the reaction MoO2(acac)2(g) + 3/4 Al(CH3)3(g) → Mo(s) + 3/4 Al(acac)(CH3)2(g) + 1/2 CH2CCHCCH(g) + 9/2 HCHO(g), acac: acetylacetonate | r2SCAN+rVV10//rev-vdW-DF2 (remark: this method missed its lab check, putting depositions too far uphill) | reaction energy from total electronic energies: 7.53 eV | thermodynamic driving force as ΔG of reaction at 200 °C, each gas at 1 bar: 4.05 eV | thermodynamic driving force as ΔG of reaction at 300 °C, each gas at 1 bar: 3.41 eV | thermodynamic driving force as ΔG of reaction at 400 °C, each gas at 1 bar: 2.78 eV
W(CH3)6 (g) + 3 CH3CH(CH3)OH (g) = W (s) + 3 CH3C(CH3)O (g) + 6 CH4 (g) | rev-vdW-DF2 (remark: this method missed its lab check, putting depositions too far uphill) | reaction energy from total electronic energies: -5.04 eV | thermodynamic driving force as ΔG of reaction at 200 °C, each gas at 1 bar: -8.70 eV | thermodynamic driving force as ΔG of reaction at 300 °C, each gas at 1 bar: -9.40 eV | thermodynamic driving force as ΔG of reaction at 400 °C, each gas at 1 bar: -10.08 eV